Simulation summary

| compound | space group | system | functional | remark | result |
|---|---|---|---|---|---|
| Ti3SiO | Cmcm | F substituting for O, 1 in 6 | DFT (r2SCAN) | - | substitutional energy 2.15 eV |
| CrZnScO4 | Imma, #74 | - | DFT (PBEsol) | - | max. atomic spin moment ms 2.414 μB |
| RhMnCaP2 | I-4m2, #119 | - | DFT (PBEsol) | without LO-TO splitting | highest optical phonon frequency at Γ 395 1/cm |
| ordered CuInS1.5Te0.5 | C2, #5 | Cd atom occupying a Cu lattice site, substituted fraction x = 1/8 | r2SCAN+SOC | doubtful: it includes the strain energy of another functional's geometry | substitutional energy 0.39 eV |
| MoLa2O5 | I4/m, #87 | Nb atom occupying a Mo lattice site, substituted fraction x = 1/4 | DFT (PBEsol) | doubtful: the cell isn't fully relaxed | substitutional energy -1.64 eV |
| CoMnP6 | C2/m, #12 | neutral vacancy on the Mn sublattice, 32-atom supercell, elemental reference states | DFT (PBEsol) | - | energy of formation 3.35 eV |
| PbSn3SSeTe2 | I4mm, #107 | - | rMS-RPBEl | - | calculated band gap 0.00 eV |
| PdPt4V5 | P4/mmm, #123 | Au atom occupying a Pt lattice site (site 2 of 2), 25% Au doping | TPSS | - | DOS within ~0.4 eV of EF 0.937 states/eV per atom |
| nickel pyrovanadate | C2/c, #15 | - | DFT (PBEsol) | not the ground state | magnetic moment 0.36 Bohr magnetons per atom |
| In2Al2P3Sb | Cm | - | optB88-vdW | - | DOS within ~0.4 eV of EF 0.089 states/eV per atom |
| Sn2AuCo3(10-10) | P-3m1, #164 | 11.2 Å thick film | MACE-MPA-0 (machine-learned potential) | - | surface energy 1.22 J/m² |
| AgMg3Sr4 | - | slab model of the (110) surface, thickness ≈ 11 Å, indices referred to the ordered cell, Eu substituted for the outermost Sr | DFT (PBEsol) | - | electron work function 2.85 eV |
| ZnIr5Mg2B2 | P4/mbm, #127 | - | DFT (PBEsol) | doubtful | DOS within ~0.4 eV of EF 0.388 states/eV per atom |
| IrPdTe3(010) | Cmc2_1, #36 | 10.4 Å thick film | DFT (PBEsol) | - | surface energy 0.69 J/m² |
| Fe4VTi3Ta4 | P2/m, #10 | - | DFT (PBEsol) | - | magnetic moment 0.12 Bohr magnetons per atom |
| thallium(I) nitrite | P3_121, #152 | - | rSCAN | - | cell volume per atom 16.2 Å³/atom |